AgCd2CCl in P4/mmm by r2SCAN meta-GGA -> E_form 0.18 eV atom⁻¹
N3 Nb2 Ta1 in I4/mmm, tetragonal by SevenNet-l3i5 (machine-learned potential) (remark: doubtful: it relaxed to a cell whose proportions differ from the given one's by over 8%) -> E_form -0.95 eV atom⁻¹
Br4 Cu3 F2 in I4/mmm, tetragonal by DFT-LDA -> E_form -0.89 eV atom⁻¹
Pb1 S6 Zn5 in P3m1, trigonal by DFT (PBE) -> E_form -0.71 eV atom⁻¹